First-principles data

Formula	System	Functional	Remark	Core-level C 1s binding-energy shift (relative to C bonded to 2 H, N and C in gaseous SiH3(NEt2)) [eV]
bare Si(100), with buckled dimers (p(2×2))	C atom (in C4H10N; bonded to 2 H, N and C; one of 2 alike) of reacted SiH3(NEt2) (split into SiH3 (on Si) and C4H10N (on Si)), coverage 0.85 per nm²	PBEsol ΔSCF on r2SCAN+rVV10 geometries	not checked against measurements; other products may be lower	-0.91